Computed values

We ran PET-MAD (a learned potential) on a +6%-strained lead (111) surface with adsorbed O atoms and found that its O adsorption energy at 1/4 ML is -2.52 eV, its O adsorption energy from 1/4 to 1/2 ML is -2.61 eV, its O adsorption energy from 1/2 to 1 ML is -2.62 eV and its upright O vibration at 1/4 ML is 210 cm⁻¹. We ran r2SCAN (our DFT code, free layers: 2, layers: 4) on a -4%-strained palladium (111) surface with adsorbed O atoms and found that its O adsorption energy at 1/4 ML is -1.07 eV, its O adsorption energy from 1/4 to 1/2 ML is -0.449 eV, its O adsorption energy from 1/2 to 1 ML is 1.27 eV, its change in work function at 1/4 ML is 0.56 eV and its upright O vibration at 1/4 ML is 489 cm⁻¹. We ran PET-MAD (a learned potential) on O* on the Y(0001)-supported Na monolayer and found that its O adsorption energy at 1/4 ML is -6.43 eV, its O adsorption energy from 1/4 to 1/2 ML is -6.78 eV, its O adsorption energy from 1/2 to 1 ML is -6.64 eV and its upright O vibration at 1/4 ML is 263 cm⁻¹. When O/Re/Re/Al(111) is calculated with BEEF-vdW (Quantum ESPRESSO, free layers: 2, layers: 5), the O adsorption energy at 1/4 ML is -3.59 eV, the O adsorption energy from 1/4 to 1/2 ML is -3.63 eV, the O adsorption energy from 1/2 to 1 ML is -3.16 eV and the change in work function at 1/4 ML is 0.07 eV.